First-principles data

Task: estimate the r²SCAN+rVV10 result for CaNaP (P4/nmm).
Answer: magnetization M 0.00 μB per atom

Task: estimate the r²SCAN with spin-orbit coupling result for ClIPtTe (P2<sub>1</sub>/m).
Answer: E<sub>inv</sub> (r2SCAN, negative for inverted bands) 0.89 eV